- HgTl (space group Pm-3m), (110) surface, 10.6 Å film: SG4 (remark: doubtful) average DOS within approximately ±0.2 eV of the Fermi level 0.466 states/eV per atom
- PdSe2 (space group Pa-3), Ca substituting for Pd, 1 in 16: HSE06 (remark: doubtful: it includes the strain energy of another functional's geometry) substitution energy E$_{sub}$ -2.55 eV
- ordered NbWS$_{1.5}$Se$_{2.5}$ (space group Pm, No. 6), phosphorus dopant on a selenium site ($\mathrm{P_{Se}}$) (site 1 of 5), 1 out of 10: HSE06+D3(BJ) average DOS within approximately ±0.4 eV of the Fermi level 0.308 states/eV per atom
- RbNaCd2Bi2 (space group P4mm): r2SCAN isotropic shear modulus μ (Hill approximation) 7.61 GPa, aggregate Young's modulus Y (VRH) 19.90 GPa, elastic constant C$_{11}$ 46.00 GPa, elastic constant C$_{12}$ 8.86 GPa, elastic constant C$_{13}$ 10.33 GPa, elastic constant C$_{33}$ 17.85 GPa
- Ba$_{3}$MnSn$_{2}$O$_{9}$ (barium manganese tin oxide) (space group P$\bar{3}$m1, No. 164), niobium dopant on a tin site ($\mathrm{Nb_{Sn}}$), 1 out of 4: SOGGA (remark: doubtful: it includes the strain energy of another functional's geometry) substitution energy E$_{sub}$ -4.35 eV
- Ti2RuAl3 (space group P63/mmc), (10-10) surface, 8.8 Å film: PBEsol workfunction 4.00 eV
- Y-Pt-Ga compound Y$_{3}$Pt$_{12}$Ga (space group P4/mmm, No. 123), neutral missing platinum atom ($\mathrm{V_{Pt}}$) (site 3 of 5), 32 atoms/cell: PBEsol average DOS within approximately ±0.4 eV of the Fermi level 0.614 states/eV per atom
- MnInCu2Se4 (space group I-42m): r2SCAN average DOS within approximately ±0.4 eV of the Fermi level 0.397 states/eV per atom, spin polarization around the Fermi energy 60.11 %, maximum local spin moment 4.235 μ_B
- Ca$_{2}$Rh$_{4}$NiB$_{4}$ (calcium rhodium nickel boride) (space group Fmmm, No. 69), zirconium dopant on a calcium site ($\mathrm{Zr_{Ca}}$), 1 out of 8: r2SCAN substitution energy E$_{sub}$ 0.57 eV
- SrWO4 (space group C2/c), Au substituting for W, 1 in 4: r2SCAN+rVV10 total spin moment per cell 3 μ_B, maximum local spin moment 0.595 μ_B
- BaCa$_{2}$MgSe$_{4}$ (barium calcium magnesium selenide) (space group Cmcm, No. 63): r2SCAN ΔH$_{f}$ -2.09 eV/atom
- CaIr$_{4}$Si$_{2}$ (calcium iridium silicide) (space group P4$_{2}$/mnm, No. 136), (001) slab, film thickness 9.6 Å: HSE06 average DOS within approximately ±0.2 eV of the Fermi level 0.482 states/eV per atom
- Nb2PtGa3 (space group P63/mmc), (10-10) surface, 13.4 Å film: PBEsol average DOS within approximately ±0.2 eV of the Fermi level 0.561 states/eV per atom
- Cu3Si (space group Pm-3m), (311) surface, 9.7 Å film: r2SCAN workfunction 4.61 eV
- Nb$_{4}$ZnSnC$_{2}$ (niobium zinc tin carbide) (space group P$\bar{6}$m2, No. 187), neutral antisite zinc on the tin sublattice ($\mathrm{Zn_{Sn}}$), 32 atoms/cell: HSE06 average DOS within approximately ±0.4 eV of the Fermi level 0.358 states/eV per atom
- La-Ru-Pt compound La$_{7}$RuPt$_{4}$ (space group Cm, No. 8): r2SCAN+D3(BJ) average DOS within approximately ±0.4 eV of the Fermi level 0.718 states/eV per atom